DFT results

We ran DFT-PBE on Sc₃Al₂BN₆ (P3m1, #156) (remark: doubtful) and found that its mean electron mass is 0.74 electron masses.
We ran DFT-PBEsol on SnSi5C6 (P3m1) and found that its mean electron mass is 0.44 electron masses.
We ran GLLB-SC on ordered Cd₀.₂₅Hg₀.₂₅Zn₀.₅S (P3m1, #156) and found that its mean electron mass is 0.16 electron masses.
When ordered PbHf₀.₅Ti₀.₅O₃ (Pmm2, #25) (under biaxial strain of -1.6% in the (001) plane) is calculated with DFT-PBE (remark: doubtful), the mean electron mass is 1.24 electron masses.